Compound; Symmetry; Functional; Polycrystalline longitudinal sound velocity [km s⁻¹]; vt (polycrystal) [km s⁻¹]; Debye characteristic temperature from elastic data [K]
Bi3In4Sb; P-43m; LDA; 2.970; 1.493; 151.2